Simulation summary

compound & symmetry & case & method & remark & result \\
\hline
FePd3Ni12 & P4/mmm & - & MACE-MPA-0 (machine-learned potential) & - & lowest optical phonon at the zone centre (negative if imaginary) 77.34 cm⁻¹ \\
In₂Al₄As₅Bi & P3m1 & -0.75% biaxial strain in the (0001) plane & DFT-r2SCAN & - & volume 25.8 Å³/atom \\
intermetallic YbPd₂Pt & P4/mmm & +1.6% biaxial strain in the (001) plane & r²SCAN+D3(BJ)-ATM & - & volume 17.0 Å³/atom \\
Mg2Cd2SeTe3 & Amm2 & - & DFT-r2SCAN & - & onset of strong absorption (10 per μm) 2.986 eV; reflectance at 589 nm 21.26 %; refractive index at 589 nm 2.699; extinction coefficient at 589 nm 0.170; refractive index at 193 nm 2.069; extinction coefficient at 193 nm 2.044 \\
intermetallic Sc₄Ag₂MgAl & R-3m & +2.25% uniaxial strain along [11-20], other dimensions held & DFT-r2SCAN & - & density of states within about 0.2 eV of the Fermi level 0.841 states/eV per atom; energy relative to the unstrained cell 4.258 meV/atom; uniaxial stress, positive in tension 2.887 GPa \\
intermetallic MnNiZn₂ & I4/mmm & at 3 GPa & vdW-DF & - & density of states within about 0.2 eV of the Fermi level 0.467 states/eV per atom; mean Fermi velocity 4.554 10⁵ m/s; spin polarisation near the Fermi level -38.27 %; largest spin moment on one atom 3.355 μB \\
NiCO5 & P1 & spins up-up-down-down & rVV10 & - & magnetic moment 0.00 μB/atom \\
intermetallic Y₂Ag & P-62m & at 4 GPa & DFT-r2SCAN & - & lattice constant a 7.433 Å; lattice constant c 4.870 Å; density 6.108 g/cm³; mean distance to the nearest neighbour 2.893 Å; shortest distance from Y to its first shell of neighbours 2.781 Å; longest distance from Y to its first shell of neighbours 3.900 Å \\
HgCdSTe & P3m1 & +1.5% biaxial strain in the (11-20) plane, other dimensions held & Stillinger-Weber (force field) & - & lowest optical phonon at the zone centre (negative if imaginary) 59.49 cm⁻¹ \\
intermetallic U₃RuRh₂Sn₃ & P-6 & +1% biaxial strain in the (0001) plane & BEEF-vdW & - & volume 21.7 Å³/atom \\
intermetallic TiNiCu₂ & P4/nmm & - & MACE-MPA-0 (machine-learned potential) & - & shear modulus (Hill average) 37.71 GPa; Young's modulus (Hill average) 104.1 GPa; elastic constant C11 163.9 GPa; elastic constant C12 154.8 GPa; elastic constant C13 107.1 GPa; elastic constant C33 241.2 GPa \\
TiSi₄C₅ & R3m & -1% uniaxial strain along [1-100] & GFN1-xTB (tight binding) & - & hole mass (harmonic mean over directions) 1.324 m_e; energy relative to the unstrained cell 1.097 meV/atom; uniaxial stress, positive in tension -3.091 GPa \\
intermetallic In₇Sn₅ & Pmm2 & - & DFT-r2SCAN & - & lattice constant a 3.187 Å; lattice constant b 10.32 Å; lattice constant c 9.833 Å; density 7.175 g/cm³; mean distance to the nearest neighbour 3.187 Å \\
Cd3SnMgSe5 & R3m & - & PET-OMat-S (machine-learned potential) & - & shear modulus (Hill average) 26.86 GPa; Young's modulus (Hill average) 69.52 GPa; elastic constant C11 92.40 GPa; elastic constant C12 37.02 GPa; elastic constant C13 39.27 GPa; elastic constant C33 91.09 GPa \\
intermetallic Zr₃Co₃Zn₂Hg & Ama2 & Pm order with 67% unlike pairs & DFT-r2SCAN & - & formation energy -0.19 eV/atom \\
Ti₃TaC₂Ge₂ & Pmm2 & +1.6% uniaxial strain along [001] & WC & - & reflectance at 589 nm 47.30 %; refractive index at 589 nm 3.744; extinction coefficient at 589 nm 2.432; refractive index at 193 nm 1.394; extinction coefficient at 193 nm 2.447 \\
hafnium germanide (Hf₂Ge) & I4/mcm & +0.8% biaxial strain in the (110) plane & DFT-r2SCAN & - & strain normal to the (110) plane -0.488 % \\
Hg6TeS3Se2 & - & sheet, +1.6% biaxial strain in its plane & HSE06@PBE & doubtful & ionization potential 5.81 eV \\
InGeP & P3m1 & +1.5% biaxial strain in the (0001) plane & DFT-r2SCAN & - & calculated smallest direct gap 0.166 eV \\
cesium hexachlorotantalate (CsTaCl₆) & F-43m & - & WC & doubtful & hole mass (harmonic mean over directions) 3.015 m_e \\
intermetallic Ag₃Cu₃Sn₂ & R3m & at 1.5 GPa & DFT-r2SCAN & - & volume 16.3 Å³/atom \\
Cs2La2TeSe3 & P3m1 & - & DFT-r2SCAN & - & hole mass (harmonic mean over directions) 0.784 m_e; shear modulus (Hill average) 17.50 GPa; Young's modulus (Hill average) 44.29 GPa; elastic constant C11 55.43 GPa; elastic constant C12 20.87 GPa \\
NOCl & Pnma & - & DFT (LDA) & - & bulk modulus 20 GPa \\
CuAg2O & C2/m & - & DFT-HSE06 & doubtful: it includes the strain energy of another functional's geometry & formation energy -0.04 eV/atom \\